MoSi$_{2}$ in I4/mmm, substitutional vanadium on the Mo site | DFT-r2SCAN | Bader charge on V: 0.83 e | magnetic moment on the V atom: 0 μ_B | trace of the relaxation volume tensor: -2.5 Å^3 | minimum V-Si distance: 2.56 Å | minimum V-Mo distance: 3.21 Å
Ni$_{3}$Si in Pm$\bar{3}$m, substitutional vanadium on the Ni site | DFT-r2SCAN | Bader charge on V: 1.09 e | magnetic moment on the V atom: 0.9 μ_B | trace of the relaxation volume tensor: 4.3 Å^3 | minimum V-Ni distance: 2.45 Å | minimum V-Si distance: 2.56 Å